Simulation summary

Within r2SCAN-L, Ga substituting for Pt in L12 MnPt3 in Pm-3m (1 in 24) is found to have a density of states N(E) averaged over approximately EF ± 0.4 eV of 0.689 states/eV per atom, a near-EF spin polarization of 24.03 %, a net spin magnetic moment per cell of 35.44 μ_B and a largest local spin magnetic moment μ_spin of 3.937 μ_B.
Within LDA, a neutral Rh vacancy in AuRh2Y3Zn3 in P31m, trigonal (27-atom host supercell) is found to have a density of states N(E) averaged over approximately EF ± 0.4 eV of 0.631 states/eV per atom.
A Li substitutional on Zn in Ir3W2Zn in P4/mmm, tetragonal (sublattice concentration 1/4) was studied in rev-vdW-DF2, where its density of states N(E) averaged over approximately EF ± 0.4 eV equals 0.523 states/eV per atom.
Within PBEsol, a neutral Ag vacancy in AgCuAl3 in I4mm (45-atom cell) (remark: doubtful) is found to have a density of states N(E) averaged over approximately EF ± 0.4 eV of 0.339 states/eV per atom.
Within PBEsol, a neutral Ta vacancy in MoRh9Ta2 in P4/mmm, tetragonal (48-atom host supercell) is found to have a density of states N(E) averaged over approximately EF ± 0.4 eV of 0.695 states/eV per atom.
Within MGGAC, NiSb3Zr5 in P6_3/mcm, hexagonal is found to have a density of states N(E) averaged over approximately EF ± 0.4 eV of 0.629 states/eV per atom.
A neutral Ti antisite on the Cu site (site 2 of 2) in Cu3Ti5 in P4/mmm, tetragonal (32-atom host supercell) was studied in PBEsol, where its density of states N(E) averaged over approximately EF ± 0.4 eV equals 0.948 states/eV per atom.
Rh substituting for Ta (site 1 of 2) in 4Hb-TaS2 in P63/mmc (1 in 12) was studied in LDA, where its density of states N(E) averaged over approximately EF ± 0.4 eV equals 0.500 states/eV per atom.
Ru3Pd3Al5Ga in Cmm2 was studied in r²SCAN, where its density of states N(E) averaged over approximately EF ± 0.4 eV equals 0.216 states/eV per atom and its RuPdGa2–RuPdAl2 mixing energy (P4/mmm endmembers as reference) equals -0.814 meV atom⁻¹.
An O substitutional on F in barium hexafluororhodate(IV) in R-3m, rhombohedral (16.7% O doping) was studied in r²SCAN, where its density of states N(E) averaged over approximately EF ± 0.4 eV equals 0.011 states/eV per atom, its net spin magnetic moment per cell equals 2 μ_B and its largest local spin magnetic moment μ_spin equals 0.796 μ_B.
An Al substitutional on Zn in AgGaZn in I4mm, tetragonal (sublattice concentration 1/9) was studied in r²SCAN, where its density of states N(E) averaged over approximately EF ± 0.4 eV equals 0.236 states/eV per atom.
Within LDA, SrFeB in P4/nmm is found to have a density of states N(E) averaged over approximately EF ± 0.4 eV of 0.892 states/eV per atom, a near-EF spin polarization of -23.30 % and a largest local spin magnetic moment μ_spin of 0.614 μ_B.
A Ni substitutional on Zn (8-fold site) in Ca2Ga4SnZn3 in C222, orthorhombic (sublattice concentration 1/9) was studied in HISS, where its density of states N(E) averaged over approximately EF ± 0.4 eV equals 0.199 states/eV per atom.
Within r2SCAN+SOC, HfZr3N4 in P-6m2 is found to have a density of states N(E) averaged over approximately EF ± 0.4 eV of 0.254 states/eV per atom.
Within PBEsol, a neutral Mg-on-In antisite in Mg7In2 in P-31m (27-atom cell) is found to have a density of states N(E) averaged over approximately EF ± 0.4 eV of 0.395 states/eV per atom.
Within r2SCAN+D4, Ag2Ca3Zn7 in C2/m, monoclinic is found to have a density of states N(E) averaged over approximately EF ± 0.4 eV of 0.424 states/eV per atom.
A neutral Rh vacancy (next to 2 Ni and 10 Rh) in Rh7Ni in Fm-3m (32-atom cell) was studied in AM05, where its density of states N(E) averaged over approximately EF ± 0.4 eV equals 1.523 states/eV per atom, its near-EF spin polarization equals -1.04 % and its largest local spin magnetic moment μ_spin equals 0.666 μ_B.
A Ca substitutional on Mg in CuIn3Ir2Mg3 in P-62m, hexagonal (sublattice concentration 1/9) was studied in AM05, where its density of states N(E) averaged over approximately EF ± 0.4 eV equals 0.421 states/eV per atom.
Within r2SCAN+SOC, an In substitutional on Zn in SeZn4Zr3 in I4/mcm, tetragonal (sublattice concentration 1/16) is found to have a density of states N(E) averaged over approximately EF ± 0.4 eV of 0.474 states/eV per atom.
Pb substituting for Al (site 4 of 4) in Ta2NbAl9 in I4/mmm (1 in 36) was studied in HSE06, where its density of states N(E) averaged over approximately EF ± 0.4 eV equals 0.110 states/eV per atom.
A neutral U vacancy in InPdU in P31m, trigonal (27-atom host supercell) was studied in PBEsol, where its density of states N(E) averaged over approximately EF ± 0.4 eV equals 2.125 states/eV per atom, its near-EF spin polarization equals 67.46 %, its net spin magnetic moment per cell equals 17.96 μ_B and its largest local spin magnetic moment μ_spin equals 2.064 μ_B.
Within HSE06, a neutral Sb vacancy in La4N2Sb in P2_1/m, monoclinic (28-atom host supercell) is found to have a density of states N(E) averaged over approximately EF ± 0.4 eV of 0.545 states/eV per atom.
Within r2SCAN+rVV10+SOC, Pt5Zn4Zr in P4/mmm, tetragonal is found to have a density of states N(E) averaged over approximately EF ± 0.4 eV of 0.346 states/eV per atom.
AuBa2Cu in Pmc2_1, orthorhombic was studied in HSE06, where its density of states N(E) averaged over approximately EF ± 0.4 eV equals 0.551 states/eV per atom.